antipolar orthorhombic (Pbca) HfO2 with Ta on 12.5% of the cation sites and compensating vacancies on 3.12% of the cation sites, stress-free, one quasi-random Hf27Ta4O64 cell | r2SCAN+rVV10 (remark: not checked against measurements) | shortest lattice parameter of the pseudocubic cell 4.969 angstrom | length of the middle pseudocubic axis 5.038 angstrom | largest pseudocubic lattice parameter 5.203 angstrom
antipolar orthorhombic (Pbca) ZrO2 co-doped with 3.12 cat.% Ca and 6.25 cat.% Ta, fully relaxed, single Zr29Ta2CaO64 SQS | r²SCAN (remark: not checked against measurements) | shortest lattice parameter of the pseudocubic cell 5.042 angstrom | length of the middle pseudocubic axis 5.098 angstrom | largest pseudocubic lattice parameter 5.266 angstrom
non-polar orthorhombic Hf0.5Zr0.5O2 (space group Pbcn) doped with 6.25 cat.% Ce, epitaxial constraint: polar phase (111), biaxial strain +2%, orientation of lowest energy for this phase, 1 SQS, Hf15Zr15Ce2O64 | GGA-PBEsol (remark: not checked against measurements) | shortest lattice parameter of the pseudocubic cell 5.057 angstrom | length of the middle pseudocubic axis 5.214 angstrom | largest pseudocubic lattice parameter 5.527 angstrom
antipolar Pbca phase of Hf0.5Zr0.5O2 with 6.25% cation-site Ga and 3.12% anion-site F substitution, fully relaxed, single Hf15Zr15Ga2O62F2 SQS | r2SCAN+rVV10 (remark: not checked against measurements) | shortest lattice parameter of the pseudocubic cell 4.998 angstrom | length of the middle pseudocubic axis 5.063 angstrom | largest pseudocubic lattice parameter 5.226 angstrom
ZrO2 in the tetragonal P42/nmc structure with Lu replacing 6.25% of the cations, charge-balanced by vacancies on 1.56% of the O sites, epitaxial constraint: polar phase (111), biaxial strain 0%, orientation of lowest energy for this phase, 1 SQS, Zr30Lu2O63 | GGA-PBEsol (remark: not checked against measurements) | shortest lattice parameter of the pseudocubic cell 5.077 angstrom | length of the middle pseudocubic axis 5.086 angstrom | largest pseudocubic lattice parameter 5.178 angstrom
tetragonal (P42/nmc) Hf0.5Zr0.5O2 with Ti on 6.25% of the cation sites, clamped to the polar phase's (111) plane at -1% biaxial strain, in its own lowest orientation, one quasi-random Hf15Zr15Ti2O64 cell | DFT-LDA (remark: not checked against measurements; the tetragonal cell is distorted, and is tetragonal only on average) | shortest lattice parameter of the pseudocubic cell 5.014 angstrom | length of the middle pseudocubic axis 5.032 angstrom | largest pseudocubic lattice parameter 5.124 angstrom
ZrO2 in the tetragonal P42/nmc structure with Zn replacing 3.12% of the cations, charge-balanced by vacancies on 1.56% of the O sites, epitaxial constraint: polar phase (001), biaxial strain -2%, orientation of lowest energy for this phase, 1 SQS, Zr31ZnO63 | r²SCAN (remark: not checked against measurements) | shortest lattice parameter of the pseudocubic cell 4.968 angstrom | length of the middle pseudocubic axis 5.174 angstrom | largest pseudocubic lattice parameter 5.238 angstrom
Hf0.5Zr0.5O2 in the tetragonal P42/nmc structure with Ga replacing 6.25% of the cations, charge-balanced by vacancies on 1.56% of the O sites, epitaxial constraint: polar phase (111), biaxial strain -1%, orientation of lowest energy for this phase, 1 SQS, Hf15Zr15Ga2O63 | r2SCAN+rVV10 (remark: not checked against measurements; the tetragonal cell is distorted, and is tetragonal only on average) | shortest lattice parameter of the pseudocubic cell 5.059 angstrom | length of the middle pseudocubic axis 5.075 angstrom | largest pseudocubic lattice parameter 5.173 angstrom